Calculated properties

vdW-DF-cx gives the neutral Ti(Ir) defect in HfTiIr₄Zn₂ (P4/mmm) (32-atom cell, μi = μi(pure element)) (remark: doubtful: it includes the strain energy of another functional's geometry) a formation energy of 1.55 eV.
HSE06 hybrid DFT gives a neutral Sn vacancy (site 2 of 3) in SnGe (P-1) (24-atom cell, Ge-rich) (remark: doubtful: it includes the strain energy of another functional's geometry) a formation energy of 2.34 eV.
DFT (PBEsol) predicts that the neutral V(Ga) defect (site 4 of 5) in SrAg₃Ga₉ (P-1) (26-atom cell, μi = μi(pure element)) (remark: doubtful: a label or description may not fit the structure that was computed) has a formation energy of -0.05 eV.
r2SCAN meta-GGA predicts that the neutral Laᵢ defect in La₂ScGe₂ (P4/mbm) (30-atom cell, μi = μi(pure element)) has a formation energy of 3.42 eV.
DFT (PBEsol) predicts that the neutral V(Sb) defect (4-fold site) in BaAgCuSb₂ (P4/nmm) (30-atom cell, μi = μi(pure element)) has a formation energy of 1.14 eV.
SevenNet-l3i5 (machine-learned potential) gives a neutral N vacancy (4-fold site) in BaTiN2 (P4/nmm) (32-atom cell, from the pure elements) a formation energy of 2.81 eV.
r²SCAN+D3(BJ)-ATM gives a neutral Pt vacancy in Ca3Pt2Rh2Ge4 (Immm) (33-atom cell, from the pure elements) (remark: doubtful: it includes the strain energy of another functional's geometry) a formation energy of 2.12 eV.
PET-OMAD-S (machine-learned potential) predicts that the neutral N(Ga) defect in Zr₁₀Ga₆N (P-31m) (34-atom cell, μi = μi(pure element)) has a formation energy of -0.47 eV.
HSE06 hybrid DFT predicts that a neutral P vacancy (site 4 of 6) in In5GaP6 (Cm) (36-atom cell, from the pure elements) (remark: doubtful: it includes the strain energy of another functional's geometry) has a formation energy of 3.29 eV.
r²SCAN+D3(BJ) gives the neutral V(Nb) defect (site 2 of 2) in Ti₄Nb₃Pd (Pmmm) (32-atom cell, μi = μi(pure element)) (remark: doubtful: it includes the strain energy of another functional's geometry) a formation energy of 1.93 eV.
DFT (PBEsol) predicts that the neutral Cᵢ defect in Sc₄Ni₅Zn (P4/mmm) (40-atom cell, μi = μi(pure element)) (remark: doubtful) has a formation energy of -0.22 eV.
DFT-LDA gives the neutral Ba(Pb) defect (site 1 of 2) in BaPb₂Ti₃O₉ (Pm) (30-atom cell, μi = μi(pure element)) (remark: doubtful: it includes the strain energy of another functional's geometry) a formation energy of -4.35 eV.
r²SCAN+SOC gives the neutral V(Sr) defect in Sr₂Pd₄Ga₃Al (P-4m2) (40-atom cell, μi = μi(pure element)) (remark: doubtful) a formation energy of 3.21 eV.
DFT (PBEsol) gives a neutral Sb vacancy (site 1 of 5) in In2Al4PSb5 (P1) (24-atom cell, from the pure elements) a formation energy of 2.86 eV.
r2SCAN meta-GGA predicts that the neutral Hf(Cu) defect in HfCu₄Zn (F-43m) (24-atom cell, μi = μi(pure element)) has a formation energy of 2.45 eV.
PET-OMat-S (machine-learned potential) predicts that the neutral Ga(Cu) defect in CuGaBr₄ (I-4) (30-atom cell, μi = μi(pure element)) has a formation energy of -0.19 eV.
PET-OMat-S (machine-learned potential) gives the neutral Mn(Ca) defect (site 3 of 5) in Ca₅MnP₄ (Cm) (30-atom cell, μi = μi(pure element)) (remark: not the ground state) a formation energy of 2.76 eV.
DFT-LDA gives the neutral V(Pb) defect in Rb₂CdPb (Cmcm) (32-atom cell, μi = μi(pure element)) (remark: doubtful: it includes the strain energy of another functional's geometry) a formation energy of 1.43 eV.
MS0 predicts that the neutral Al(Ga) defect (site 6 of 7) in Ga₇AlN₆P₂ (Cm) (32-atom cell, μi = μi(pure element)) (remark: doubtful: it includes the strain energy of another functional's geometry) has a formation energy of -1.40 eV.
SevenNet-l3i5 (machine-learned potential) gives the neutral V(Ag) defect (site 3 of 7) in AuAg₁₄Bi (Amm2) (32-atom cell, μi = μi(pure element)) a formation energy of 0.53 eV.
SevenNet-0 (machine-learned potential) gives the neutral Mg(Ir) defect (14-fold site) in Mg₂Ir₅B₂As (P4/mbm) (40-atom cell, μi = μi(pure element)) a formation energy of -0.28 eV.
r2SCAN meta-GGA gives a neutral Si-on-Ni antisite (4-fold site) in La2Ni3ZnSi4 (P-4m2) (30-atom cell, from the pure elements) a formation energy of 0.43 eV.
rMS-RPBEl predicts that the neutral V(Zn) defect (site 2 of 3) in Ba₂Pt₃PdZn₄ (P-4m2) (30-atom cell, μi = μi(pure element)) (remark: doubtful: it includes the strain energy of another functional's geometry) has a formation energy of 1.40 eV.
DFT (PBEsol) gives the neutral Bᵢ defect in Hf₅Ru₆Sn (Immm) (24-atom cell, μi = μi(pure element)) a formation energy of 1.76 eV.
MACE-MPA-0 (machine-learned potential) predicts that the neutral V(N) defect (site 2 of 2) in In₆N₂PAs₃ (P1) (24-atom cell, μi = μi(pure element)) has a formation energy of 0.29 eV.
optB88-vdW gives the neutral V(Zr) defect (next to 3 Se and 3 Te) in ZrPtSe₂Te₂ (P3m1) (36-atom cell, μi = μi(pure element)) (remark: doubtful: it includes the strain energy of another functional's geometry) a formation energy of 4.91 eV.
MS-PBEl gives the neutral v(V) defect in V₆IrAl (Pm-3) (32-atom cell, μi = μi(pure element)) (remark: doubtful: it includes the strain energy of another functional's geometry) a formation energy of 3.12 eV.
SOGGA predicts that the neutral V(Al) defect (site 2 of 2) in Ga₄Al₂N₃P₃ (P2) (24-atom cell, μi = μi(pure element)) has a formation energy of 3.19 eV.
SevenNet-l3i5 (machine-learned potential) gives a neutral Co vacancy (next to 4 Al and 4 Ga) in Co4GaAl3 (Pmmm) (32-atom cell, from the pure elements) a formation energy of 0.70 eV.
SevenNet-0 (machine-learned potential) gives the neutral Mg(Ir) defect in MgYIr₄ (F-43m) (24-atom cell, μi = μi(pure element)) a formation energy of 0.02 eV.
PET-MAD-S 1.6 (machine-learned potential) predicts that a neutral Pt vacancy (site 2 of 3) in Pt5Cu3 (R-3m) (32-atom cell, Cu-rich) has a formation energy of 1.35 eV.
HSE06 hybrid DFT gives the neutral V(Pd) defect (site 1 of 5) in MgPd₁₄In (P4/mmm) (32-atom cell, μi = μi(pure element)) (remark: doubtful: it includes the strain energy of another functional's geometry) a formation energy of 1.52 eV.